DFT results

## Cs4Hg3ZnIn2Al2Te12 [C2/c]
Boltzmann equation in r2SCAN results
share of the lattice thermal conductivity that is tunnelling between modes in r2SCAN at 300 K: 46 %
ratio of the best direction's lattice thermal conductivity to the worst's at 300 K by the Boltzmann equation in r2SCAN: 1.78
lattice thermal conductivity in its worst direction at 300 K by the Boltzmann equation in r2SCAN: 0.16 W/(m K)
mean width of the phonons, as a share of their frequency, in r2SCAN at 300 K: 5.6 %

## R-niobium pentoxide
Boltzmann equation in r2SCAN results
share of the lattice thermal conductivity that is tunnelling between modes in r2SCAN at 300 K: 4.00 %
ratio of the best direction's lattice thermal conductivity to the worst's at 300 K by the Boltzmann equation in r2SCAN: 1.52
lattice thermal conductivity in its worst direction at 300 K by the Boltzmann equation in r2SCAN: 6.99 W/(m K)
mean width of the phonons, as a share of their frequency, in r2SCAN at 300 K: 2.6 %
mean lattice thermal conductivity at 300 K by the Boltzmann equation in r2SCAN: 9.37 W/(m K)
observed: Nb2O5 (amorphous): thermal conductivity = 1 W/(m K) (film, 298 K, before heating, picosecond thermoreflectance)

## Cu2InBSe4 [I-4]
Boltzmann equation in r2SCAN results
share of the lattice thermal conductivity that is tunnelling between modes in r2SCAN at 300 K: 4.00 %
ratio of the best direction's lattice thermal conductivity to the worst's at 300 K by the Boltzmann equation in r2SCAN: 1.03
lattice thermal conductivity in its worst direction at 300 K by the Boltzmann equation in r2SCAN: 3.23 W/(m K)
mean width of the phonons, as a share of their frequency, in r2SCAN at 300 K: 3.1 %
mean lattice thermal conductivity at 300 K by the Boltzmann equation in r2SCAN: 3.30 W/(m K)

## LaBiO4 [C2/c]
Boltzmann equation in r2SCAN results
share of the lattice thermal conductivity that is tunnelling between modes in r2SCAN at 300 K: 7.00 %
ratio of the best direction's lattice thermal conductivity to the worst's at 300 K by the Boltzmann equation in r2SCAN: 1.47
lattice thermal conductivity in its worst direction at 300 K by the Boltzmann equation in r2SCAN: 3.72 W/(m K)
mean width of the phonons, as a share of their frequency, in r2SCAN at 300 K: 2.4 %
mean lattice thermal conductivity at 300 K by the Boltzmann equation in r2SCAN: 4.38 W/(m K)

## K4PbGe3 [I-4]
Boltzmann equation in r2SCAN results
share of the lattice thermal conductivity that is tunnelling between modes in r2SCAN at 300 K: 53 %
ratio of the best direction's lattice thermal conductivity to the worst's at 300 K by the Boltzmann equation in r2SCAN: 1.13
lattice thermal conductivity in its worst direction at 300 K by the Boltzmann equation in r2SCAN: 0.28 W/(m K)
mean width of the phonons, as a share of their frequency, in r2SCAN at 300 K: 6.3 %
mean lattice thermal conductivity at 300 K by the Boltzmann equation in r2SCAN: 0.30 W/(m K)

## La3AgIn2Se8 [Cmc2_1]
Boltzmann equation in r2SCAN results
share of the lattice thermal conductivity that is tunnelling between modes in r2SCAN at 300 K: 40 %
ratio of the best direction's lattice thermal conductivity to the worst's at 300 K by the Boltzmann equation in r2SCAN: 1.74
lattice thermal conductivity in its worst direction at 300 K by the Boltzmann equation in r2SCAN: 0.54 W/(m K)
mean width of the phonons, as a share of their frequency, in r2SCAN at 300 K: 4.3 %
mean lattice thermal conductivity at 300 K by the Boltzmann equation in r2SCAN: 0.67 W/(m K)

## layered hexagonal MgMoN2
Boltzmann equation in r2SCAN results
share of the lattice thermal conductivity that is tunnelling between modes in r2SCAN at 300 K: 0.00 %
ratio of the best direction's lattice thermal conductivity to the worst's at 300 K by the Boltzmann equation in r2SCAN: 2.21
lattice thermal conductivity in its worst direction at 300 K by the Boltzmann equation in r2SCAN: 30.48 W/(m K)
mean width of the phonons, as a share of their frequency, in r2SCAN at 300 K: 0.4 %
mean lattice thermal conductivity at 300 K by the Boltzmann equation in r2SCAN: 54.98 W/(m K)

## BeCdGe2As4 [I-4]
Boltzmann equation in r2SCAN results
share of the lattice thermal conductivity that is tunnelling between modes in r2SCAN at 300 K: 0.00 %
ratio of the best direction's lattice thermal conductivity to the worst's at 300 K by the Boltzmann equation in r2SCAN: 1.26
lattice thermal conductivity in its worst direction at 300 K by the Boltzmann equation in r2SCAN: 12.00 W/(m K)
mean width of the phonons, as a share of their frequency, in r2SCAN at 300 K: 0.6 %
mean lattice thermal conductivity at 300 K by the Boltzmann equation in r2SCAN: 14.09 W/(m K)

## Hg2Ge2AsP3 [C2]
Boltzmann equation in r2SCAN results
share of the lattice thermal conductivity that is tunnelling between modes in r2SCAN at 300 K: 3.00 %
mean width of the phonons, as a share of their frequency, in r2SCAN at 300 K: 1.5 %

## Gd3BiO3 [C2/m]
Boltzmann equation in r2SCAN results
share of the lattice thermal conductivity that is tunnelling between modes in r2SCAN at 300 K: 8.00 %
mean width of the phonons, as a share of their frequency, in r2SCAN at 300 K: 3.2 %

## CuCdGaS3 [Cm]
Boltzmann equation in r2SCAN results
share of the lattice thermal conductivity that is tunnelling between modes in r2SCAN at 300 K: 2.00 %
ratio of the best direction's lattice thermal conductivity to the worst's at 300 K by the Boltzmann equation in r2SCAN: 1.35
lattice thermal conductivity in its worst direction at 300 K by the Boltzmann equation in r2SCAN: 5.36 W/(m K)
mean width of the phonons, as a share of their frequency, in r2SCAN at 300 K: 2.4 %
mean lattice thermal conductivity at 300 K by the Boltzmann equation in r2SCAN: 6.22 W/(m K)